DFT results

* 4H-silicon carbide (P6₃mc), Cu dopant on a Si site, 4H polytype, charge 0, spin 3/2, on the hexagonal site of Si, about C3v symmetry, nucleus: C with 3 Si at 1.86 to 1.87 Å and 1 Cu at 2.01 Å, 2.01 Å from the atom with the most spin, mean of 3 alike: HSE06 ¹³C Fermi contact term a 20.3 MHz, anisotropic ¹³C HFC A_aniso (A∥ = A_iso + 2A_aniso) 11.9 MHz, local spin population from Voronoi analysis 0.413 electrons, local s-channel spin population (PAW-sphere projection) 0.016 electrons, p-orbital spin population in the atom's PAW sphere 0.223 electrons